## Ta-Pt compound Ta3Pt4, (110)-oriented slab, ~7 Å thick, outermost Ta replaced by Mo
r²SCAN results
density of states within about 0.2 eV of the Fermi level: 0.763 states/eV per atom
spin polarisation near the Fermi level: -0.28 %
largest spin moment on one atom: 1.216 μB

## Ag3AsSe4 (Pmn2_1, orthorhombic)
rVV10 results
calculated widest gap near the Fermi level: 0.489 eV
calculated gap between filled and empty levels: 0.000 eV

## Ag-Au-Cu-In compound AgAuCu2In8 (I4/mmm, tetragonal)
mBEEF results
volume: 22.1 Å³/atom

## lanthanum gallium germanide La3Ga3Ge (Imm2, orthorhombic)
r²SCAN results
lattice constant a: 4.220 Å
lattice constant b: 4.533 Å
lattice constant c: 19.08 Å

## Nb3Zr3C2N4 (P4mm, tetragonal), Nb-site Pb (site 1 of 3), 1 out of 12
GGA-PBEsol results
remark: doubtful
substitution energy: 5.84 eV

## Co-Al compound Co5Al6 (C2/m, monoclinic), Co-site Ni (14-fold site), 1 out of 15
SevenNet-0 (machine-learned potential) results
substitution energy: -0.13 eV

## Ag-In-Sn compound AgInSn (R3m, rhombohedral), (11-20) surface, 8.4 Å thick film
optB88-vdW results
work function: 4.21 eV

## scandium chromium fluoride Sc2CrF8 (C2/m, monoclinic), (110) surface, 10.2 Å thick film
GGA-PBEsol results
largest spin moment on one atom: 3.172 μB